DFT results

Within RPBE//rev-vdW-DF2, the elementary step N(CH3)2* + * → CH3NCH2* + H* on tetragonal MoSi2(112) with Si termination is found to have an activation energy from the adsorbed reactant of 1.32 eV.
decomposition of adsorbed BHOH to adsorbed BH and adsorbed OH on the Mo(321) surface was studied in r2SCAN+rVV10//rev-vdW-DF2 (remark: the same calculation in rev-vdW-DF2 missed its lab check), where its activation energy from the adsorbed reactant equals 0.43 eV.
the reaction cyclo[C(C(C)2)CCC(CH3)(O)CHCH]* → cyclo[C(CC)CCC(CH3)(O)CHCH]* + C* on Ru(10-11) was studied in r2SCAN+rVV10//rev-vdW-DF2 (remark: the same calculation in rev-vdW-DF2 missed its lab check), where its activation energy from the adsorbed reactant equals 0.71 eV.
the reaction SiHN(C(CH3)(NCH3))(CH3)* → Me-amd* + SiH* on Sc/Si-terminated ScSi(010) (axes c < a < b) (Me-amd: N,N'-dimethylacetamidinate) was studied in optB88-vdW//rev-vdW-DF2 (remark: the same calculation in rev-vdW-DF2 missed its lab check; the program warned about an electronic state), where its activation energy from the adsorbed reactant equals 0.03 eV.
the reaction Al(C2H5)3* → Al(C2H5)2* + C2H5* on Al-terminated θ-CuAl2(001) precovered with 1.1 acac per nm² (1.83 nm² cell, acac: acetylacetonate) was studied in optB88-vdW//rev-vdW-DF2 (remark: the same calculation in rev-vdW-DF2 missed its lab check on clean surfaces' barriers; the surface itself rearranges; it may split as it lands), where its activation energy from the adsorbed reactant equals 0.28 eV.
Within rev-vdW-DF2, splitting of chemisorbed SiBrCl2 into adsorbed SiBrCl and a chlorine adatom on Si-terminated Mo3Si(110) (remark: this method missed its lab check) is found to have an activation energy from the adsorbed reactant of 0.33 eV.
Within RPBE//rev-vdW-DF2, the surface reaction Ti(C2H4)F3(a) → TiF3(a) + C2H4(a) over Al-terminated TiAl(110) (γ phase) (remark: the top lies below the separated reactants or products) is found to have an activation energy from the adsorbed reactant of 0.79 eV.
Within RPBE//rev-vdW-DF2, splitting of chemisorbed AlBrI3 into adsorbed AlBrI2 and an iodine adatom on Al-terminated Al3Ta(110) (remark: a bond is so stretched that an adsorbate may be little more than its pieces; an earlier saddle may be higher) is found to have an activation energy from the adsorbed reactant of 0.04 eV.
Within optB88-vdW//rev-vdW-DF2, the bond scission of adsorbed CH2CH(C)O that gives CHCH(C)O* and H* on rhodium (211) (remark: the same calculation in rev-vdW-DF2 missed its lab check) is found to have an activation energy from the adsorbed reactant of 1.05 eV.
Within RPBE//rev-vdW-DF2, the surface reaction CHC(ads) → CH(ads) + C(ads) on Ru/Si-terminated, CsCl-structured RuSi(110) (remark: a much lower path may exist) is found to have an activation energy from the adsorbed reactant of 1.75 eV.
CH2NH* → CH2N* + H* on the Si-terminated C54-TiSi2(111) surface was studied in optB88-vdW//rev-vdW-DF2 (remark: the same calculation in rev-vdW-DF2 missed its lab check), where its activation energy from the adsorbed reactant equals 1.30 eV and its transition-state energy referenced to the vapour-phase reactant equals -0.41 eV.
Within RPBE//rev-vdW-DF2, CH3CCH(ads) → CH3CC(ads) + H(ads) on RhAl(110) with mixed Al/Rh termination is found to have an activation energy from the adsorbed reactant of 1.33 eV and a transition-state energy referenced to the vapour-phase reactant of -0.12 eV.
the reaction CH3NCH2* → CH2NCH2* + H* on Hf/N-terminated HfN(100) was studied in r2SCAN+rVV10//rev-vdW-DF2 (remark: the same calculation in rev-vdW-DF2 missed its lab check; the program warned about an electronic state), where its activation energy from the adsorbed reactant equals 0.57 eV and its transition-state energy referenced to the vapour-phase reactant equals -1.86 eV.
the bond scission of adsorbed IrCl(CO) that gives Ir(CO)* and Cl* on iridium (111) was studied in r2SCAN+rVV10//rev-vdW-DF2 (remark: the same calculation in rev-vdW-DF2 missed its lab check), where its activation energy from the adsorbed reactant equals 0.76 eV.
Within r2SCAN+rVV10//rev-vdW-DF2, the reaction Ni(iPr-dad)2* → Ni(iPr-dad)* + iPr-dad* on Ni-terminated δ-Ni2Si(100) (axes b < a < c) (iPr-dad: 1,4-diisopropyl-1,4-diazabutadiene) (remark: the same calculation in rev-vdW-DF2 missed its lab check; may include the slab's own magnetism) is found to have an activation energy from the adsorbed reactant of 1.15 eV.
Within rev-vdW-DF2, bond cleavage in CH3C(CH2)CH3* yielding CH3C(CH2)CH2* and H* on the Mo/N-terminated (001) facet of β-phase Mo2N (remark: this method missed its lab check) is found to have an activation energy from the adsorbed reactant of 0.40 eV and a transition-state energy referenced to the vapour-phase reactant of -1.03 eV.
Within optB88-vdW//rev-vdW-DF2, cyclo[CCCH2CHCHCHCHCH2]* → cyclo[CCCH2CHCHCHCHCH]* + H* on Al/Ir-terminated IrAl(110) (remark: the same calculation in rev-vdW-DF2 missed its lab check) is found to have an activation energy from the adsorbed reactant of 1.68 eV.
Within rev-vdW-DF2, C2 dissociation (C2* → 2 C*) on the mixed Ni/Si termination of NiSi(111) (remark: this method missed its lab check) is found to have an activation energy from the adsorbed reactant of 1.96 eV.
Within rev-vdW-DF2, HCHO(ads) → CH2(ads) + O(ads) on CoSi2(111) (Si termination, Si precoverage 16.1 nm⁻²) (1.12 nm² of surface per periodic cell) (remark: this method missed its lab check on clean surfaces' barriers) is found to have an activation energy from the adsorbed reactant of 1.25 eV, a reverse activation energy relative to the separately adsorbed products of 0.99 eV, a transition-state energy referenced to the vapour-phase reactant of -0.23 eV and a TS energy shift, covered minus clean surface, gas-referenced of 0.46 eV.
the reaction Si2* → 2 Si* on Si-terminated MnP-type RhSi(011) (axes b < a < c) was studied in rev-vdW-DF2 (remark: this method missed its lab check), where its activation energy from the adsorbed reactant equals 0.09 eV.